First-principles data

amorphous Ge48Se27In13Te12
functional: r2SCAN+rVV10
remark: a learned potential made the glass
mass per unit volume: 5.330 g/cm3
Young's modulus: 42.821 GPa
mean coordination: 3.403
average distance between bonded atoms: 2.595 angstrom
formation energy per atom: -0.106 eV per atom

Zr65Au13Ni12Si10 glass
functional: r2SCAN meta-GGA
remark: a learned potential made the glass
volumetric mass density: 7.90 g/cm3

amorphous Si57Al34B9 oxynitride with 25% N
functional: r2SCAN+rVV10
remark: a learned potential made the glass
mass per unit volume: 2.668 g/cm3
Young's modulus: 120.861 GPa
mean cationic coordination number ⟨CN⟩: 3.983
average distance between bonded atoms: 1.702 angstrom
formation energy per atom: -2.454 eV per atom

amorphous Se40Ge34As26
functional: r2SCAN+rVV10
remark: a learned potential made the glass
volumetric mass density: 4.67 g/cm3

amorphous In45Ga28Ge27 oxide
functional: r2SCAN+rVV10
remark: a learned potential made the glass
mass per unit volume: 5.761 g/cm3
Young's modulus: 100.901 GPa
mean cationic coordination number ⟨CN⟩: 5.113
average distance between bonded atoms: 2.005 angstrom
formation energy per atom: -1.835 eV per atom

amorphous TiO2/Al2O3-doped SiO2 (9.8 mol% TiO2 and 9.3 mol% Al2O3)
functional: a learned potential
density (d): 2.306 g/cm3
number density: 67.131 atoms/nm³
mean cationic coordination number: 4.056

amorphous Ta65Hf35 oxide
functional: r2SCAN+rVV10
remark: a learned potential made the glass
volumetric mass density: 8.00 g/cm3

amorphous B2O3-SiO2-Al2O3-TiO2 (29.2 mol% B2O3, 19 mol% TiO2 and 16.8 mol% Al2O3, balance SiO2)
functional: r2SCAN+rVV10
remark: a learned potential made the glass
mass per unit volume: 2.409 g/cm3
Young's modulus: 57.659 GPa
mean cationic coordination number ⟨CN⟩: 3.811
average distance between bonded atoms: 1.626 angstrom
formation energy per atom: -2.864 eV per atom

Fe72B19Ta9 glass
functional: r2SCAN meta-GGA
remark: a learned potential made the glass
volumetric mass density: 8.72 g/cm3

amorphous Al2O3-SiO2-SrO (43.9 mol% Al2O3 and 11.5 mol% SrO, balance SiO2)
functional: a learned potential
density (d): 2.812 g/cm3
number density: 76.355 atoms/nm³
mean cationic coordination number: 4.447

amorphous SnO2-In2O3-Al2O3 (23.4 mol% In2O3 and 18.4 mol% Al2O3, balance SnO2)
functional: r2SCAN+rVV10
remark: a learned potential made the glass
mass per unit volume: 6.071 g/cm3
Young's modulus: 131.601 GPa
mean cationic coordination number ⟨CN⟩: 5.565
average distance between bonded atoms: 2.043 angstrom
formation energy per atom: -2.113 eV per atom

amorphous Si0.59Sr0.34B0.07O1.31N0.21
functional: r2SCAN+rVV10
remark: a learned potential made the glass
mass per unit volume: 3.304 g/cm3
Young's modulus: 71.517 GPa
mean cationic coordination number ⟨CN⟩: 4.905
average distance between bonded atoms: 2.098 angstrom
formation energy per atom: -2.822 eV per atom

amorphous Se50Te32Ge18
functional: r2SCAN+rVV10
remark: a learned potential made the glass
volumetric mass density: 4.74 g/cm3

amorphous Ta2O5-ZrO2-TeO2 (42.9 mol% Ta2O5 and 8.6 mol% TeO2, balance ZrO2)
functional: r2SCAN+rVV10
remark: a learned potential made the glass
mass per unit volume: 6.931 g/cm3
Young's modulus: 105.296 GPa
mean cationic coordination number ⟨CN⟩: 5.872
average distance between bonded atoms: 2.029 angstrom
formation energy per atom: -3.118 eV per atom

amorphous Al2O3-SrO-TiO2 (36 mol% SrO and 20.1 mol% TiO2, balance Al2O3)
functional: r2SCAN+rVV10
remark: a learned potential made the glass
volumetric mass density: 3.54 g/cm3

amorphous Si0.65Al0.23Ba0.12O1.31N0.31
functional: r2SCAN+rVV10
remark: a learned potential made the glass
volumetric mass density: 3.09 g/cm3

amorphous Se79Si21
functional: r2SCAN+rVV10
remark: a learned potential made the glass
mass per unit volume: 3.668 g/cm3
Young's modulus: 10.652 GPa
mean coordination: 2.423
average distance between bonded atoms: 2.312 angstrom
formation energy per atom: -0.228 eV per atom

amorphous HfO2-SiO2-ZrO2-Al2O3 (25.4 mol% SiO2, 24.3 mol% ZrO2 and 5.8 mol% Al2O3, balance HfO2)
functional: r2SCAN+rVV10
remark: a learned potential made the glass
volumetric mass density: 6.13 g/cm3

amorphous BaO/Al2O3-doped SiO2 (10.6 mol% BaO and 5.8 mol% Al2O3)
functional: r2SCAN+rVV10
remark: a learned potential made the glass
mass per unit volume: 2.671 g/cm3
Young's modulus: 62.930 GPa
mean cationic coordination number ⟨CN⟩: 4.352
average distance between bonded atoms: 1.847 angstrom
formation energy per atom: -3.038 eV per atom

Zr62B38 glass
functional: r2SCAN meta-GGA
remark: a learned potential made the glass
volumetric mass density: 6.08 g/cm3

Mg40B21Ti21Zr18 glass
functional: r2SCAN meta-GGA
remark: a learned potential made the glass; the alloy has partly unmixed
volumetric mass density: 3.55 g/cm3

amorphous Si51Al27Ca22 oxide
functional: r2SCAN+rVV10
remark: a learned potential made the glass
volumetric mass density: 2.73 g/cm3

amorphous HfO2-SrO (46 mol% SrO, balance HfO2)
functional: r2SCAN+rVV10
remark: a learned potential made the glass
volumetric mass density: 6.86 g/cm3

amorphous Hf58La27Al15 oxide
functional: r2SCAN+rVV10
remark: a learned potential made the glass
mass per unit volume: 7.754 g/cm3
Young's modulus: 126.892 GPa
mean cationic coordination number ⟨CN⟩: 6.284
average distance between bonded atoms: 2.198 angstrom
formation energy per atom: -3.688 eV per atom

Cu59B21Pd13Zr7 glass
functional: r2SCAN meta-GGA
remark: a learned potential made the glass
volumetric mass density: 8.45 g/cm3

amorphous Sb20Se53.6Te26.4
functional: a learned potential
density (d): 5.220 g/cm3
number density: 31.321 atoms/nm³

Ni50B35Ta15 glass
functional: r2SCAN meta-GGA
remark: a learned potential made the glass
volumetric mass density: 10.1 g/cm3

amorphous Si61Al30Ge9 oxide
functional: r2SCAN+rVV10
remark: a learned potential made the glass
volumetric mass density: 2.54 g/cm3

amorphous Hf0.69La0.26Zr0.05O1.68N0.13
functional: r2SCAN+rVV10
remark: a learned potential made the glass
mass per unit volume: 8.232 g/cm3
Young's modulus: 121.032 GPa
mean cationic coordination number ⟨CN⟩: 6.352
average distance between bonded atoms: 2.226 angstrom
formation energy per atom: -3.585 eV per atom

amorphous SiO2-Al2O3 (25.8 mol% Al2O3, balance SiO2)
functional: a learned potential
density (d): 2.417 g/cm3
number density: 72.195 atoms/nm³
mean cationic coordination number: 4.100

Fe56B16Ta16Si12 glass
functional: r2SCAN meta-GGA
remark: a learned potential made the glass
volumetric mass density: 9.21 g/cm3

amorphous Si0.75Al0.25O0.73N0.76
functional: r2SCAN+rVV10
remark: a learned potential made the glass
volumetric mass density: 2.87 g/cm3